DFT results

the third intermediate in the aqueous cleavage of the Si-Si bond of SiF3-SiH2OH (a cluster model of silicon) by HF2⁻, 3 further explicit waters, etchant at 1 mol/L, associative path; at this point: with the bond broken and a new group on the center
functional: ωB97M-V/SMD//B3LYP-D4
intrinsic atomic orbital (IAO) charge on the Si center: 2.10 e
intrinsic atomic orbital (IAO) charge of the departing silicon: 0.13 e

second transition state in the aqueous cleavage of the Si-Si bond of Si(OH)2-Si on an edge of a ten-atom cage cut from silicon and capped with H, as on a (100) face (a cluster model of silicon) by acid hydrolysis with H3O⁺, 3 further explicit waters, etchant at 1 mol/L, direct path with no adduct; at this point: 2 H transfers
functional: ωB97M-V/SMD//B3LYP-D4
intrinsic atomic orbital (IAO) charge on the Si center: 1.57 e
intrinsic atomic orbital (IAO) charge of the departing silicon: -0.29 e

third intermediate in the aqueous cleavage of the Si-H bond of SiH2(NH2)-H (a cluster model of hydrogen-rich nitride or polysilazane) by HF2⁻, 3 further explicit waters, etchant at 1 mol/L, associative path; at this point: with the bond broken and a new group on the center
functional: ωB97M-V/SMD//B3LYP-D4
intrinsic atomic orbital (IAO) charge on the Si center: 1.43 e
intrinsic atomic orbital (IAO) charge of the departing hydrogen: -0.56 e

second intermediate in the aqueous cleavage of the Si-Ge bond of Si(OH)3-GeH3 (a cluster model of SiGe) by OH⁻ with N(CH3)4⁺, 3 further explicit waters, etchant at 1 mol/L, its parts already together, associative path; at this point: with the bond broken and a new group on the center
functional: ωB97M-V/SMD//B3LYP-D4
intrinsic atomic orbital (IAO) charge on the Si center: 1.94 e
intrinsic atomic orbital (IAO) charge of the departing germanium: -0.40 e